[HSE06] orthorhombic NiTiHf₂Si₄ [No. 25] (remark: doubtful: it includes the strain energy of another functional's geometry): formation energy = -0.46 eV per atom
[MACE-MPA-0 (machine-learned potential)] trigonal IrLiRbCl₆ [No. 149]: formation energy = -1.24 eV per atom
[PBEsol] trigonal VTi₃Si₂N₂ [No. 164]: formation energy = -1.27 eV per atom
[PET-OMAD-S (machine-learned potential)] tetragonal ScCs₂Cl₅ [No. 123]: formation energy = -2.18 eV per atom